SevenNet-0 (machine-learned potential) predicts that ZrGa3 (space group I4/mmm) has a ΔHf of -0.47 eV per atom. r²SCAN gives a Zn atom occupying an Al lattice site (next to 8 Al and 4 Ga) in ordered Ga0.5Al0.5 (space group Pm, No. 6) (1/16 substitution) (remark: doubtful) an energy of substitution of 0.14 eV. PET-OMat-S (machine-learned potential) predicts that PdNiGeSi (space group Pmc21, No. 26) has a lowest optical-branch frequency at the BZ center (negative for an imaginary mode) of 111.2 cm⁻¹. PBEsol gives Ge3SiO8 (space group C2) (remark: doubtful: it includes the strain energy of another functional's geometry) a ΔHf of -1.90 eV per atom. PBEsol gives the TiS2 (110) surface (space group I-42d, No. 122) (7.6 Å thick film) a mean distance to the closest neighbouring atom of 2.250 angstrom, a height difference between the highest and lowest nuclei in the film of 5.202 angstrom and a minimum interatomic distance of 2.199 angstrom. revPBE gives a neutral P vacancy defect (next to 3 Ga and 1 In) in ordered In0.5Ga0.5P (space group P3m1, No. 156) (36-atom supercell, elemental reference states) (remark: doubtful: it includes the strain energy of another functional's geometry) a formation energy of 2.37 eV. rev-vdW-DF2 gives a sheet of NbBiCl (space group P3m1) (2 layers) a mean distance to the closest neighbouring atom of 2.708 angstrom, a vertical distance between the top and bottom atoms of 11.81 angstrom and an average interlayer distance d of 7.692 angstrom. PBE predicts that the ordered NaAuTe0.5Se0.5 (010) surface (space group Amm2, No. 38) (9.3 Å thick film) has a VBM depth below vacuum of 5.18 eV. PBEsol predicts that Zn substituting for Ga in Nb6AlGa (space group Pm-3) (1 in 4) has a density of states N(E) averaged over approximately EF ± 0.4 eV of 1.237 states/eV per atom. PBEsol gives the Fe3Ni2 (001) surface (space group Immm, No. 71) (13.1 Å thick film) a density of states N(E) averaged over approximately EF ± 0.2 eV of 0.927 states/eV per atom, a DOS spin polarization near EF of -54.04 % and a maximum local spin moment of 2.607 Bohr magnetons. r²SCAN+rVV10 gives a Pt atom occupying a Co lattice site (next to 12 Co) in FeCo3 (space group P4/mmm, No. 123) (1/24 substitution) a density of states N(E) averaged over approximately EF ± 0.4 eV of 0.747 states/eV per atom, a DOS spin polarization near EF of -66.45 %, a total spin magnetic moment of the cell of 65 Bohr magnetons and a maximum local spin moment of 2.918 Bohr magnetons. PBEsol gives ordered In0.2Ga0.2Al0.6As (space group Imm2, No. 44) a cell parameter a of 4.070 angstrom, a lattice parameter b of 4.073 angstrom, a lattice constant c of 28.77 angstrom, a crystal density of 4.456 g/cm³, a mean distance to the closest neighbouring atom of 2.478 angstrom and a minimum interatomic distance of 2.458 angstrom. PBEsol predicts that GeSi2N4 (space group Pm, No. 6) has a cell parameter a of 7.782 angstrom, a lattice parameter b of 2.978 angstrom, a lattice constant c of 7.798 angstrom, a crystal density of 3.912 g/cm³, a mean distance to the closest neighbouring atom of 1.761 angstrom and an angle β between the conventional lattice vectors a and c of 119.8 deg. PBE gives a neutral Mo vacancy defect (next to 6 Se) in a sheet of ordered MoSe1.75S0.25 (36-atom host supercell) (remark: doubtful) a total spin magnetic moment of the cell of 2.025 Bohr magnetons. rSCAN gives the ordered Sn0.5Ge0.25Si0.25 (010) surface (space group Cm, No. 8) (5.5 Å thick film) a vacuum work function of 4.35 eV. SevenNet-l3i5 (machine-learned potential) predicts that neutral antisite Ag on the Au sublattice in AuAgTe4 (space group P2/c, No. 13) (24-atom supercell, elemental reference states) has a formation energy of 0.26 eV.